Calculated properties

GaNiTa (space group F-43m) by DFT-r2SCAN → dNN(Ni–Ga) 2.47 Å, dNN(Ta–Ni) 2.47 Å
BiScSe3 (space group R3m) by r2SCAN+rVV10 → dNN(Sc–Se) 2.64 Å, dNN(Bi–Se) 2.80 Å
Ca3Fe2O5Cl2 (space group I4/mmm) by r2SCAN+U+rVV10 → dNN(Fe–O) 1.88 Å, dNN(Ca–O) 2.40 Å, dNN(Fe–Cl) 2.82 Å
SrZnGe2O6 (space group C2/c) by DFT-r2SCAN → dNN(Ge–O) 1.73 Å, dNN(Zn–O) 1.89 Å, dNN(Sr–O) 2.44 Å
WC-type CMo by DFT-r2SCAN → dNN(Mo–C) 2.19 Å
NpH3CPO5 (space group P-1) by r2SCAN+rVV10 → dNN(H–C) 1.09 Å, dNN(P–O) 1.52 Å, dNN(Np–O) 1.74 Å
Cu11O26V6 (space group P-1) by DFT-r2SCAN → dNN(V–O) 1.64 Å, dNN(Cu–O) 1.86 Å
AlInS3 (space group Cmc21) by r2SCAN+rVV10 → dNN(Al–S) 2.22 Å, dNN(In–S) 2.54 Å
BeSO4 (space group I-4) by DFT-r2SCAN → dNN(S–O) 1.47 Å, dNN(Be–O) 1.62 Å
AgBi4S7 (space group Cm) by r2SCAN+rVV10 → dNN(Ag–S) 2.43 Å, dNN(Bi–S) 2.62 Å
Ag2HgSiSe2S2 (space group C2) by DFT-r2SCAN → dNN(Si–S) 2.13 Å, dNN(Si–Se) 2.30 Å, dNN(Ag–S) 2.50 Å, dNN(Hg–Se) 2.65 Å
AgGeInSe4 (space group I-4) by r2SCAN+rVV10 → dNN(Ge–Se) 2.37 Å, dNN(In–Se) 2.61 Å, dNN(Ag–Se) 2.65 Å
Fe2MgO4 (space group Cmcm) by r2SCAN+U → dNN(Fe–O) 1.94 Å, dNN(Mg–O) 2.05 Å
BiF7Sr (space group P21/m) by DFT-r2SCAN → dNN(Bi–F) 2.02 Å, dNN(Sr–F) 2.47 Å
SnSr4Te5 (space group I4/mmm) by r2SCAN+rVV10 → dNN(Sn–Te) 3.24 Å, dNN(Sr–Te) 3.28 Å
ClO3SeTb (space group Pnma) by DFT-r2SCAN → dNN(Se–O) 1.67 Å, dNN(Tb–O) 2.22 Å, dNN(Tb–Cl) 2.74 Å
Cu2LaO2Te2Y (space group P4mm) by DFT-r2SCAN → dNN(Y–O) 2.28 Å, dNN(La–O) 2.39 Å, dNN(Cu–Te) 2.64 Å
Y3VO7 (space group C2221) by DFT-r2SCAN → dNN(V–O) 1.76 Å, dNN(Y–O) 2.20 Å
F8MgO2V2 (space group C2/m) by r2SCAN+rVV10 → dNN(V–O) 1.55 Å, dNN(V–F) 1.80 Å, dNN(Mg–F) 1.98 Å
cubic antiperovskite Ca3GeO by DFT-r2SCAN → dNN(Ca–O) 2.35 Å, dNN(Ca–Ge) 3.33 Å
As4Ba3Li4 (space group Immm) by DFT-r2SCAN → closest As–As contact distance 2.48 Å, dNN(Li–As) 2.79 Å, dNN(Li–Ba) 3.31 Å, dNN(Ba–As) 3.34 Å
O6PtSr2Ti (space group I4/m) by DFT-r2SCAN → dNN(Ti–O) 1.94 Å, dNN(Pt–O) 2.00 Å, dNN(Sr–O) 2.60 Å
6H-Ba3CoO9Sb2 by r2SCAN+U → dNN(Sb–O) 1.93 Å, dNN(Co–O) 2.11 Å, dNN(Ba–O) 2.93 Å
YPO4·2H2O (space group C2/c) by r2SCAN+rVV10 → dNN(H–O) 0.98 Å, dNN(P–O) 1.54 Å, dNN(Y–O) 2.26 Å